{"formula": "aqueous conversion of [Co(C6H5O7)(OH)(H2O)2]²⁻ (distorted octahedral, quartet, ligand bound by 1 alcohol OH and 2 carboxyl O, protonated at coordinated alcohol O) to [Co(C6H5O7)(OH)]²⁻ (tetrahedral, quartet, ligand bound by 1 alcohol OH and 2 carboxyl O, protonated at coordinated alcohol O)", "case": "balanced by liquid water; ligand, in any protonation state: citrate", "xc": "r2SCAN-D4/SMD//B3LYP-D4 with no outer waters", "remark": "not checked against measurements", "standard ΔG at 25 °C [kJ/mol]": 9.6}
{"formula": "aqueous conversion of [Cu(C3H5NO2S)(H2O)3] (square pyramidal, doublet, ligand bound by 1 amine N and 1 thiol S) to [Cu(C3H5NO2S)(H2O)2] (square planar, doublet, ligand bound by 1 amine N and 1 thiol S)", "case": "balanced by liquid water; ligand, in any protonation state: L-cysteinate", "xc": "LC-ωPBE-D3(BJ)/SMD//B3LYP-D4 with no outer waters", "remark": "not checked against measurements", "standard ΔG at 25 °C [kJ/mol]": 4.2}
{"formula": "aqueous conversion of [Zn(C2H3N4)(H2O)5]⁺ (octahedral, singlet, ligand bound by 1 ring N) to [Zn(C2H4N4)(OH)(H2O)3]⁺ (trigonal bipyramidal, singlet, ligand bound by 1 ring N, protonated at ring N)", "case": "balanced by liquid water; ligand, in any protonation state: 3-amino-1,2,4-triazole", "xc": "ωB97M-V/SMD//B3LYP-D4 with 12 explicit outer waters and a learned potential's vibrations", "remark": "not checked against measurements; unsure by about 10 kJ/mol", "standard ΔG at 25 °C [kJ/mol]": 5.0}
{"formula": "aqueous conversion of [Au(CH2N5)(H2O)] (linear, singlet, ligand bound by 1 ring N) to [Au(CH3N5)(OH)] (linear, singlet, ligand bound by 1 ring N, protonated at ring N)", "case": "balanced by liquid water; ligand, in any protonation state: 5-aminotetrazolate", "xc": "PBE0-D3(BJ)/SMD//B3LYP-D4 with no outer waters", "remark": "not checked against measurements", "standard ΔG at 25 °C [kJ/mol]": -2.7}
{"formula": "aqueous conversion of [Sc(HO2)3(H2O)3] (distorted dodecahedral, singlet, ligand bound by 3 O and 2 OH, protonated at O and coordinated O ×2) to [Sc(HO2)3(H2O)] (pentagonal bipyramidal, singlet, ligand bound by 3 O and 3 OH, protonated at coordinated O ×3)", "case": "balanced by liquid water; ligand, in any protonation state: peroxide", "xc": "r2SCAN-D4/SMD//B3LYP-D4 with no outer waters", "remark": "not checked against measurements", "standard ΔG at 25 °C [kJ/mol]": -4.4}
{"formula": "aqueous conversion of [Al(C2H6O2)(H2O)5]³⁺ (octahedral, singlet, ligand bound by 1 alcohol OH, protonated at alcohol O and coordinated alcohol O) to [Al(C2H6O2)(H2O)4]³⁺ (octahedral, singlet, ligand bound by 2 alcohol OH, protonated at coordinated alcohol O ×2)", "case": "balanced by liquid water; ligand, in any protonation state: ethylene glycol", "xc": "ωB97M-V/SMD//B3LYP-D4 with no outer waters", "remark": "not checked against measurements", "standard ΔG at 25 °C [kJ/mol]": 6.9}
{"formula": "aqueous conversion of [Zn(C2H3O2)(H2O)5]⁺ (octahedral, singlet, ligand bound by 1 carboxyl O) to [Zn(C2H3O2)(H2O)4]⁺ (octahedral, singlet, ligand bound by 2 carboxyl O)", "case": "balanced by liquid water; ligand, in any protonation state: acetate", "xc": "PBE0-D3(BJ)/SMD//B3LYP-D4 with no outer waters", "remark": "not checked against measurements", "standard ΔG at 25 °C [kJ/mol]": 4.3}
{"formula": "aqueous conversion of [Mn(NH2OH)(H2O)5]²⁺ (octahedral, sextet, ligand bound by 1 O on N, protonated at amine N) to [Mn(NH2OH)(H2O)6]²⁺ (capped trigonal prismatic, sextet, ligand bound by 1 amine N, protonated at O on N)", "case": "balanced by liquid water; ligand, in any protonation state: hydroxylamine", "xc": "ωB97M-V/SMD//B3LYP-D4 with no outer waters", "remark": "not checked against measurements", "standard ΔG at 25 °C [kJ/mol]": 10.4}
{"formula": "aqueous conversion of [Ga(C4H4O6)(H2O)4]⁺ (octahedral, singlet, ligand bound by 1 alcohol O and 1 carboxyl O, protonated at alcohol O and carboxyl O) to [Ga(C4H4O6)(H2O)3]⁺ (octahedral, singlet, ligand bound by 1 alcohol OH and 2 carboxyl O, protonated at alcohol O and coordinated alcohol O)", "case": "balanced by liquid water; ligand, in any protonation state: L-tartrate", "xc": "ωB97M-V/SMD//B3LYP-D4 with no outer waters", "remark": "not checked against measurements", "standard ΔG at 25 °C [kJ/mol]": 3.3}
{"formula": "aqueous conversion of [Ca(OH)(H2O)6]⁺ (capped trigonal prismatic, singlet) to [Ca(OH)(H2O)7]⁺ (dodecahedral, singlet)", "case": "water gained or lost referenced to the liquid", "xc": "ωB97M-V/SMD//B3LYP-D4 with 12 explicit outer waters and a learned potential's vibrations", "remark": "not checked against measurements; unsure by about 10 kJ/mol", "standard ΔG at 25 °C [kJ/mol]": 16.0}
{"formula": "the aqueous conversion of [Zn(OH)2(H2O)3] (distorted trigonal bipyramidal, singlet) to [Zn(OH)2(H2O)2] (tetrahedral, singlet)", "case": "balanced by liquid water", "xc": "ωB97M-V/SMD//B3LYP-D4 with no outer waters", "remark": "not checked against measurements", "standard ΔG at 25 °C [kJ/mol]": -11.0}
{"formula": "aqueous conversion of [Ge(H2O)4]²⁺ (distorted seesaw, singlet) to [Ge(H2O)5]²⁺ (square pyramidal, singlet)", "case": "water gained or lost referenced to the liquid", "xc": "ωB97M-V/SMD//B3LYP-D4 with no outer waters", "remark": "not checked against measurements", "standard ΔG at 25 °C [kJ/mol]": 10.6}
{"formula": "aqueous conversion of [WO(H2PO4)2(OH)2(H2O)] (distorted octahedral, singlet, ligand bound by 2 phosphoryl O, protonated at phosphoryl O ×4) to [WO2(H2PO4)(H3PO4)(OH)(H2O)] (octahedral, singlet, ligand bound by 2 phosphoryl O, protonated at phosphoryl O ×5)", "case": "balanced by liquid water; ligand, in any protonation state: phosphate", "xc": "PBE0-D3(BJ)/SMD//B3LYP-D4 with no outer waters", "remark": "not checked against measurements", "standard ΔG at 25 °C [kJ/mol]": -2.5}
{"formula": "aqueous conversion of [Ni(C7H5N2)(H2O)5]⁺ (octahedral, triplet, ligand bound by 1 ring N) to [Ni(C7H6N2)(OH)(H2O)3]⁺ (square pyramidal, triplet, ligand bound by 1 ring N, protonated at ring N)", "case": "balanced by liquid water; ligand, in any protonation state: benzimidazole", "xc": "ωB97M-V/SMD//B3LYP-D4 with no outer waters", "remark": "not checked against measurements", "standard ΔG at 25 °C [kJ/mol]": 15.6}
{"formula": "the aqueous conversion of [Fe(NO3)3(H2O)2] (pentagonal bipyramidal, sextet, ligand bound by 5 O) to [Fe(NO3)3(H2O)2] (dodecahedral, sextet, ligand bound by 6 O)", "case": "ligand, in any protonation state: nitrate", "xc": "LC-ωPBE-D3(BJ)/SMD//B3LYP-D4 with no outer waters", "remark": "not checked against measurements", "standard ΔG at 25 °C [kJ/mol]": 5.4}
{"formula": "aqueous conversion of [Fe(CN)5(H2O)]³⁻ (octahedral, singlet, ligand bound by 5 C) to [Fe(CN)5]³⁻ (square pyramidal, singlet, ligand bound by 5 C)", "case": "balanced by liquid water; ligand, in any protonation state: cyanide", "xc": "LC-ωPBE-D3(BJ)/SMD//B3LYP-D4 with no outer waters", "remark": "not checked against measurements; a species may have a lower form", "standard ΔG at 25 °C [kJ/mol]": 21.7}
{"formula": "aqueous conversion of [BiF2(OH)(H2O)2] (distorted square pyramidal, singlet) to [BiF2(OH)(H2O)3] (octahedral, singlet)", "case": "water gained or lost referenced to the liquid", "xc": "PBE0-D3(BJ)/SMD//B3LYP-D4 with no outer waters", "remark": "not checked against measurements", "standard ΔG at 25 °C [kJ/mol]": 10.6}
{"formula": "aqueous conversion of [Ti(C3H6NO2)(OH)3(H2O)] (distorted octahedral, singlet, ligand bound by 1 amine N and 1 carboxyl O) to [Ti(C3H7NO2)(OH)4] (trigonal bipyramidal, singlet, ligand bound by 1 carboxyl O, protonated at amine N)", "case": "balanced by liquid water; ligand, in any protonation state: β-alaninate", "xc": "r2SCAN-D4/SMD//B3LYP-D4 with no outer waters", "remark": "not checked against measurements", "standard ΔG at 25 °C [kJ/mol]": -10.5}
{"formula": "aqueous conversion of [Cu(C2H7NO)(H2O)2]⁺ (T-shaped, singlet, ligand bound by 1 amine N, protonated at alcohol O) to [Cu(C2H7NO)(H2O)3]⁺ (seesaw, singlet, ligand bound by 1 amine N, protonated at alcohol O)", "case": "balanced by liquid water; ligand, in any protonation state: ethanolamine", "xc": "LC-ωPBE-D3(BJ)/SMD//B3LYP-D4 with no outer waters", "remark": "not checked against measurements", "standard ΔG at 25 °C [kJ/mol]": 15.6}
{"formula": "aqueous conversion of [Ce(HO2)3(H2O)4]⁺ (roughly bicapped square antiprismatic, singlet, ligand bound by 3 O and 3 OH, protonated at coordinated O ×3) to [Ce(HO2)3(H2O)2]⁺ (dodecahedral, singlet, ligand bound by 3 O and 3 OH, protonated at coordinated O ×3)", "case": "balanced by liquid water; ligand, in any protonation state: peroxide", "xc": "r2SCAN-D4/SMD//B3LYP-D4 with no outer waters", "remark": "not checked against measurements", "standard ΔG at 25 °C [kJ/mol]": 18.1}
{"formula": "aqueous conversion of [Ca(C6H4O2)(H2O)6] (capped octahedral, singlet, ligand bound by 1 phenolic O) to [Ca(C6H4O2)(H2O)5] (capped trigonal prismatic, singlet, ligand bound by 2 phenolic O)", "case": "balanced by liquid water; ligand, in any protonation state: catecholate", "xc": "LC-ωPBE-D3(BJ)/SMD//B3LYP-D4 with no outer waters", "remark": "not checked against measurements", "standard ΔG at 25 °C [kJ/mol]": 3.3}
{"formula": "aqueous conversion of [Cu(C3H5NO2S)(H2O)]⁻ (distorted T-shaped, singlet, ligand bound by 1 amine N and 1 thiol S) to [Cu(C3H6NO2S)(OH)]⁻ (linear, singlet, ligand bound by 1 thiol S, protonated at amine N)", "case": "balanced by liquid water; ligand, in any protonation state: L-cysteinate", "xc": "ωB97M-V/SMD//B3LYP-D4 with no outer waters", "remark": "not checked against measurements", "standard ΔG at 25 °C [kJ/mol]": 3.4}
{"formula": "aqueous conversion of [Ru(C7H3NO4)(H2O)3]⁺ (distorted octahedral, doublet, ligand bound by 2 carboxyl O and 1 ring N) to [Ru(C7H4NO4)(OH)(H2O)3]⁺ (octahedral, doublet, ligand bound by 1 carboxyl O and 1 ring N, protonated at carboxyl O)", "case": "balanced by liquid water; ligand, in any protonation state: dipicolinate", "xc": "r2SCAN-D4/SMD//B3LYP-D4 with no outer waters", "remark": "not checked against measurements", "standard ΔG at 25 °C [kJ/mol]": 26.2}
{"formula": "aqueous conversion of [NiF2(OH)(H2O)3]⁻ (distorted octahedral, triplet) to [NiF2(OH)(H2O)2]⁻ (square pyramidal, triplet)", "case": "water gained or lost referenced to the liquid", "xc": "ωB97M-V/SMD//B3LYP-D4 with no outer waters", "remark": "not checked against measurements", "standard ΔG at 25 °C [kJ/mol]": 0.5}